Calculated properties

PET-OMat-S+D3(BJ) (machine-learned potential) run on GaPSe4 (space group P-42c), at 1 GPa (remark: without LO-TO splitting) finished: highest Γ-point phonon frequency = 426 1/cm
DFT (LDA) run on dizirconium silicide (space group I4/mcm) finished: calculated band gap = 0.00 eV; vs lab value: band gap = 0 eV (tetragonal, metallic, no gap)
r²SCAN+D3(BJ)-ATM run on silver aluminium oxide (space group P63/mmc) finished: min. optical phonon freq. at Γ (imag. as negative) = 44.76 1/cm, direction-averaged optical dielectric constant = 5.319, n∞ (orientational average) = 2.306, refractive index difference ne − no = -0.107
DFT-PBEsol run on AuNi2Sn (space group Fm-3m) finished: min. optical phonon freq. at Γ (imag. as negative) = 135.3 1/cm
hybrid DFT (HSE06) run on MgTl2SiTe4 (space group I-42m), +1.5% uniaxial strain along [100] finished: V/N = 32.6 Å^3/atom
hybrid DFT (HSE06) run on beryllium telluride (space group P42/mnm) finished: calculated Eg (direct) = 2.948 eV; vs lab value: BeTe (F-43m): smallest direct gap = 4.1 eV (298 K)
r²SCAN+D4 run on Bi2O7Sr2 (space group Imma) (remark: without LO-TO splitting) finished: highest Γ-point phonon frequency = 688 1/cm
DFT-PBEsol run on ScSnTe (space group P4/nmm), +1% biaxial strain in the (001) plane, other dimensions held (remark: without LO-TO splitting) finished: highest Γ-point phonon frequency = 194 1/cm